First-principles data

PET-OMat-S (machine-learned potential) gives Au1 C4 Nb8 Sn3 [#44] a transverse speed of sound in a polycrystal of 3.053 km/s and an elastic Debye temperature of 403.1 K.
PBEsol gives ordered Cd0.5Zn0.5S0.75Se0.25 [#8] a transverse speed of sound in a polycrystal of 2.166 km/s and an elastic Debye temperature of 256.0 K.
PET-OMat-S (machine-learned potential) gives Co2 Ir3 Rh1 Ru4 [#5] a transverse speed of sound in a polycrystal of 3.394 km/s and an elastic Debye temperature of 471.1 K.
r2SCAN gives Fe2 Ru4 Si3 Ti3 [#44] a transverse speed of sound in a polycrystal of 4.274 km/s and an elastic Debye temperature of 607.0 K.
PBEsol predicts that Cd1 Hg1 Mg1 S3 [#44] has a transverse speed of sound in a polycrystal of 1.849 km/s and an elastic Debye temperature of 214.7 K.
HSE06 gives ordered BaMnAl0.5In2.5 [#139] (remark: not the ground state; doubtful) a transverse speed of sound in a polycrystal of 1.919 km/s and an elastic Debye temperature of 206.3 K.
PBEsol gives Fe3 In1 Sn2 [#65] (remark: not the ground state) a transverse speed of sound in a polycrystal of 2.857 km/s and an elastic Debye temperature of 366.7 K.
SevenNet-l3i5 (machine-learned potential) predicts that MgCd2Hf3N6 [P31m] has a transverse speed of sound in a polycrystal of 2.389 km/s and an elastic Debye temperature of 337.2 K.
SevenNet-0 (machine-learned potential) gives CrNi5C2N2 [Cm] (remark: doubtful: it relaxed to a cell whose proportions differ from the given one's by over 8%) a transverse speed of sound in a polycrystal of 1.958 km/s and an elastic Debye temperature of 313.7 K.
r2SCAN predicts that In4Sb3P [P-43m] has a transverse speed of sound in a polycrystal of 2.096 km/s and an elastic Debye temperature of 217.7 K.
PET-OMat-S (machine-learned potential) gives ordered Rb2Al1.5In0.5Ga [#44] a transverse speed of sound in a polycrystal of 1.921 km/s and an elastic Debye temperature of 197.0 K.
PBEsol predicts that ordered In0.2Al0.8P0.8As0.2 [#44] has a transverse speed of sound in a polycrystal of 3.563 km/s and an elastic Debye temperature of 423.0 K.